Calculated properties

| formula | space group | theory | elastic Debye temperature [K] |
|---|---|---|---|
| Al₂CTe | P4̄m2 | DFT-PBEsol | 388.7 |